Simulation summary

HSE06 predicts that LiCeCuP2 in P3m1 has a theoretical minimum direct band gap of 1.46 eV.
PBE gives Cs2Cu3Te2F in R-3m a theoretical minimum direct band gap of 1.14 eV.
r2SCAN+rVV10 gives SrLu2O2F4 in P-3m1 a theoretical minimum direct band gap of 5.46 eV.
PBE gives K4PbMnTe4 in I-4 a theoretical minimum direct band gap of 1.49 eV.